Computed values

formula, space group, method, work function φ [eV]
Bi₂In₅Te(1 0 0), #140, r2SCAN+rVV10, 4.3
Ti₂GeH(2 1 1), #140, DFT (r2SCAN), 4.1